Compound, Symmetry, Theory, Result
LuYOsMg, "F-43m, #216", DFT-PBE, formation energy from the elements -0.17 eV/atom
Li2VNbO6, "R3, #146", PET-MAD-S 1.6 (machine-learned potential), Hill-averaged shear modulus G_H 49.12 GPa; Hill-averaged Young's modulus 127.2 GPa; c11 188.3 GPa; c12 55.82 GPa; c13 56.47 GPa; c33 217.2 GPa